gas-phase dissociative ionization e⁻ + nBuSH → CH2CH2SH + C2H5⁺ + 2 e⁻, parent molecule: 1-butanethiol by PBE0-D3(BJ)//ωB97X-D3(BJ) (remark: not checked against measurements) -> thermochemical onset at 0 K 11.71 eV
gas-phase dissociative attachment (e + Ge(GeH3)Cl3 → GeH3 + GeCl3⁻) by B2GP-PLYP-D3(BJ)//ωB97X-D3(BJ) (remark: not checked against measurements) -> thermochemical onset at 0 K -0.84 eV
gas-phase dissociative ionization e⁻ + InMe2(StBu) → InMe2 + StBu⁺ (rearranged) + 2 e⁻ by ωB97M-V//ωB97X-D3(BJ) (remark: not checked against measurements) -> thermochemical onset at 0 K 9.53 eV
fragmentation of a free CO molecule into the C⁻ anion and atomic oxygen upon electron capture by CCSD(T)//ωB97X-D3(BJ) (remark: not checked against measurements) -> thermochemical onset at 0 K 9.76 eV
dissociative electron attachment to gas-phase FeBr(CO) yielding Br⁻ and Fe(CO) by B2GP-PLYP-D3(BJ)//ωB97X-D3(BJ) (remark: not checked against measurements; a ground state's spin is unsure) -> thermochemical onset at 0 K 1.14 eV
dissociative electron attachment to gas-phase CFBrI2 yielding F⁻ and CBrI2 by ωB97M-V//ωB97X-D3(BJ) (remark: not checked against measurements) -> thermochemical onset at 0 K 1.02 eV
the gas-phase dissociative ionization e⁻ + AlMe2(NCO) → AlMe2⁺ + NCO + 2 e⁻ by CCSD(T)//ωB97X-D3(BJ) (remark: not checked against measurements) -> thermochemical onset at 0 K 11.67 eV
dissociative attachment process e + TiI2 → I + TiI⁻ in the gas phase by CCSD(T)//ωB97X-D3(BJ) (remark: not checked against measurements) -> thermochemical onset at 0 K 2.26 eV
the gas-phase ion-pair formation e⁻ + RuCpCl → RuCp⁺ + Cl⁻ + e⁻ by B2GP-PLYP-D3(BJ)//ωB97X-D3(BJ) (remark: not checked against measurements) -> thermochemical onset at 0 K 7.10 eV
the gas-phase ion-pair formation e⁻ + SiEtF → SiF⁻ + C2H5⁺ + e⁻ by r2SCAN-D4//ωB97X-D3(BJ) (remark: not checked against measurements) -> thermochemical onset at 0 K 10.03 eV
H-atom loss on electron ionization of gaseous AlH2F (products: AlHF⁺ + H + 2 e⁻) by PBE0-D3(BJ)//ωB97X-D3(BJ) (remark: not checked against measurements) -> thermochemical onset at 0 K 11.24 eV
gas-phase dissociative ionization e⁻ + Rh(C5Me5) → Rh⁺ + C5Me5 + 2 e⁻ by r2SCAN-D4//ωB97X-D3(BJ) (remark: not checked against measurements; an atom's spin-orbit lowering may be too small) -> thermochemical onset at 0 K 10.61 eV